DFT results

When a surface N atom (bonded to H and 2 Si, and to Ga of the adsorbate; 0.8 Å below the adsorbate-free surface's top heavy atom) beside intact adsorbed GaMe3 on amorphous Si₃N₄ terminated with 4.3 F and 4.3 NH per nm² (coverage 0.86 per nm²) is calculated with r2SCAN+rVV10 (remark: one small patch, and a learned potential made the glass; the surface is metastable, as it has a lower form), the length of the N–H bond is 1.02 Å, the shortest N–Si bond length is 1.76 Å, the longest N–Si bond is 1.78 Å and the length of the N-Ga bond to the adsorbed species is 2.28 Å.
When Auᵢ in AlN (charge +1, no free-carrier scattering, 1e20 defects/cm³, averaged over directions) is calculated with HSE06 (partly with r2SCAN force constants) + T-matrix and Boltzmann transport (remark: the same calculation in r2SCAN missed its lab check on dopants that give free carriers; the defect's scattering is probably a little low; rough, as an atom is too loosely held to be harmonic), the κph at 300 K for a 20 nm phonon-boundary scattering length is 24.6 W/m·K, the κph at 300 K for a 100 nm phonon-boundary scattering length is 44.9 W/m·K and the κph at 300 K for a 1000 nm phonon-boundary scattering length is 62.9 W/m·K.
When a nearest-neighbor Be_Ga–Hᵢ pair in GaAs (in its lowest form at each charge) is calculated with DFT-HSE06, the defect relaxation volume for q = 0 is -1.3 Å³, the slope of the defect formation energy versus biaxial strain in the (001) plane (tensile positive) for charge state 0 is 7 meV/%, the strain derivative of the defect formation energy for uniaxial stress along [110] (tensile strain positive), charge state 0, minimum over defect orientations is -10 meV/% and the strain derivative of the defect formation energy for uniaxial stress along [110] (tensile strain positive), charge state 0, maximum over defect orientations is 17 meV/%.
We ran DFT-r2SCAN on Hᵢ in CaF₂ [No. 225] (charge +1, D2h symmetry, local vibrational mode: the 3rd highest of 3, a bend or wag of H across its bonds to F and F) and found that its mode frequency (harmonic) is 1011 1/cm and its harmonic frequency with the defect's H replaced by D is 738 1/cm.
We ran RPBE on PBEsol geometries on substitutional Ti on the Ir site at the 1/2⟨110⟩ 60° dislocation in Ir [No. 225] (Burgers vector 1/2⟨110⟩, line along ⟨110⟩, glide plane (111), one defect per 8.1 Å of line) (remark: the same calculation in r2SCAN missed its lab check in other metals) and found that its defect–dislocation interaction energy, with attraction counted as positive is 0.46 eV.
When an O atom (bonded to 1 In and 2 Ga; 3.38 Å from the defect) at an O vacancy (charge 0; the missing O was bonded to 2 Ga and 1 Zn; nearest metals Ga at 1.6 Å, Zn at 1.7 Å, Ga at 2.2 Å, Ga at 2.6 Å and In at 3.3 Å) in a-InGaZnO (In:Ga:Zn = 1:4:1) is calculated with DFT-r2SCAN (remark: such values missed their lab check; a learned potential made the glass), the ¹⁷O C_Q is 4.90 MHz and the electric-field-gradient (EFG) asymmetry η is 0.36.
We ran DFT-HSE06 on Wᵢ in sellaite (MgF₂) (remark: a lower state may be missing; a charge may not be stable; this method missed its lab check on levels) and found that its zero-phonon line for hole capture in charge state +2 is 6.04 eV, its lattice reorganization energy λ (h⁺ capture, initial q = +2) is 3.08 eV, its mean phonon energy ħω for hole capture at q = +2 is 48 meV, its classical activation barrier to radiationless hole capture at a centre of charge +2 is 0.71 eV, its PL peak position for radiative hole capture by the +2 charge state is 2.96 eV and its free-to-bound emission linewidth at 300 K (hole capture in charge state +2) is 1.06 eV.
We ran DFT-r2SCAN on iron diffusion via vacancies in Re [No. 194] (on Re's site, paired with a vacancy of Re) and found that its Q_Bader(Fe), lowest-energy state is 0.26 e, its Fe magnetic moment in the lowest-energy configuration is 2.30 μB, its ground-state relaxation volume is -7.5 Å³ and its closest Fe-Re contact in the lowest-energy structure is 2.63 Å.
When the etch step (*Si)GeH3 + *Ge-H → *Si + *Ge + GeH4(g) (GeH4 leaving, with a neighbour's H; once the site has reacted with 2 H2) on (2×1) Si₀.₅Ge₀.₅(100) with one hydrogen atom chemisorbed on each atom of the surface dimers (at the Ge that starts bonded to H at 1.53, H at 1.53, H at 1.54 and Si at 2.40 Å, whose 2.40 Å bond breaks, 1.22 nm² cell) is calculated with r2SCAN+rVV10 (remark: its k-points omit Γ, so the gap may be too wide; one random arrangement of the alloy), the energy of the highest occupied state of the initial slab, referenced to vacuum is -5.11 eV and the E_LUMO − E_vac of the slab before reaction is -3.30 eV.
We ran r2SCAN+rVV10 on a Hf atom (bonded to 4 Br, and to 2 O of the surface) of intact adsorbed HfBr4 on a-SiO₂ carrying 2.1 trimethylsilyloxy groups and 2.1 OH per square nanometre (coverage 0.69 per nm²) (remark: one small patch, and a learned potential made the glass; the surface is metastable, as it has a lower form) and found that its shortest Hf–Br bond length is 2.48 Å, its longest Hf–Br bond is 2.57 Å, its d_min(Hf_ads–O_surf) is 2.29 Å, its largest Hf(adsorbate)–O(surface) bond distance is 2.37 Å and its vertical offset Δz from the highest non-H atom of the pre-adsorption surface is -1.5 Å.
We ran LAK with a full core hole on r2SCAN geometries on an O atom (neighbours Ga at 1.88 Å (which has 4 O), Ga at 2.00 Å (5 O), In at 2.18 Å (5 O), In at 2.28 Å (5 O); 2.24 Å from the defect) at an O vacancy (charge 0; the missing O was bonded to 3 In; nearest metals In at 1.7 Å, In at 2.1 Å, In at 2.4 Å, Ga at 2.9 Å and Ga at 3.5 Å) in amorphous InGaZnO₄ generated with a cooling rate of 3 K/ps (1 eV broadening, energy scale calibrated to ZnO's measured peak) (remark: such values missed their lab check; a learned potential made the glass) and found that its O K-edge onset energy (σ = 0.25 Mb) is 531.94 eV, its intensity-weighted mean energy of the O K-edge absorption (528–548 eV) is 538.60 eV, its energy of the 1st of 4 peaks in the oxygen K-edge X-ray absorption spectrum is 534.2 eV, its energy of the 2nd of 4 maxima in the oxygen K-edge X-ray absorption spectrum is 536.6 eV, its hν at O K-edge XAS peak 3 of 4 is 538.3 eV and its 4th peak energy in O K-XANES (of 4 peaks) is 542.0 eV.
When the first transition state in the aqueous cleavage of the Si-O bond of Si(OH)3-OSi(OSiH3)3 (a cluster model of SiO2) by water (helped by H3PO4) (3 further explicit waters, etchant at 1 mol/L, associative path; at this point: Si-O forms) is calculated with B3LYP-D4/C-PCM, the interatomic distance r(Si-O) for the bond to the departing group is 1.624 Å, the imaginary frequency magnitude is 154 1/cm, the silicon–oxygen separation along the forming bond is 2.224 Å and the angle of the bond being formed to the leaving-group bond is 84 degrees.